AlFe2Pt3 [Cmmm, orthorhombic], neutral Al-on-Fe antisite (Al_Fe) (site 1 of 3), 36-atom cell, from the pure elements by mBEEF (remark: doubtful: it includes the strain energy of another functional's geometry) -> defect formation energy -2.01 eV
Sr3SSe2 [Immm], (010) surface, 9.2 Å film by rSCAN -> CBM depth below vacuum 1.99 eV
Ba2GeO14Si3Zn4 [Pm, monoclinic] by MACE-MPA-0 (machine-learned potential) -> V/N 14.9 Å³ per atom
AlCuV [P4/nmm, tetragonal], (100) surface plane, 7.6 Å film by SCAN+rVV10 -> mean density of states in a window of roughly ±0.2 eV centred on EF 0.587 states/eV per atom
Ag8Cr [I4/mmm, tetragonal], (001) surface plane, 8.1 Å film by DFT (r2SCAN) (remark: doubtful) -> mean density of states in a window of roughly ±0.2 eV centred on EF 0.320 states/eV per atom, spin polarization near EF 8.57 %
Ag3CuIn3 [P6_3/mmc, hexagonal] by DFT (r2SCAN) -> lattice parameter a 8.414 Å, cell length c 4.503 Å, ρ_calc 8.800 g cm⁻³, avg. NN distance rNN 2.725 Å, shortest interatomic distance 2.692 Å
C3Cr2N3Ti4 [P3m1, trigonal] by DFT (r2SCAN) -> mean density of states in a window of roughly ±0.4 eV centred on EF 0.231 states/eV per atom, spin polarization near EF -10.93 %, highest spin moment of any atom 2.457 μB
Al5PSb4 [R3m, rhombohedral] by PET-OMAD-S+D3(BJ) (machine-learned potential) (remark: without LO-TO splitting) -> ω_max(Γ) 424 cm^-1
MgO3Zr [R3c, rhombohedral] by HSE06+BSE -> lowest direct exciton binding energy 0.859 eV, EX (lowest bright state) 5.675 eV, energy at which optical absorption first reaches 10 per micrometre 5.613 eV, R(589 nm) 12.64 %, index of refraction at 589 nm 2.103
Ni5Pd3B4 [Cm] by DFT (PBEsol) -> mean density of states in a window of roughly ±0.4 eV centred on EF 0.465 states/eV per atom
Ag2MgPt5 [I4/mmm, tetragonal], (100) surface plane, 9.8 Å film by DFT (PBEsol) -> E_surf 1.84 J/m²
MgRh4TiZn2 [P4/mmm, tetragonal], neutral missing Zn atom (V_Zn) (site 2 of 2), 32-atom cell by DFT (PBEsol) -> mean density of states in a window of roughly ±0.4 eV centred on EF 0.511 states/eV per atom
As3Hf2P3Y4 [Cm, monoclinic] by DFT (r2SCAN) -> V/N 21.8 Å³ per atom
HgIn2Te2 [P-1, triclinic], Pb substituting for In (Pb_In) (next to 2 Hg and 4 Te), 1 in 12 by PET-OMat-S (machine-learned potential) -> substitution energy E_sub 0.01 eV
Co4Ge6Sr, (001) surface slab, about 8 Å thick (on the ordered crystal's own axes), with Si for the outermost Ge by DFT (PBEsol) -> valence band maximum below the vacuum level 4.29 eV
Al2In2SSe3 [Cm, monoclinic] by DFT (r2SCAN) -> average distance between S and its 2 nearest neighbours 2.240 Å, average distance between Se and its 2 nearest neighbours 2.385 Å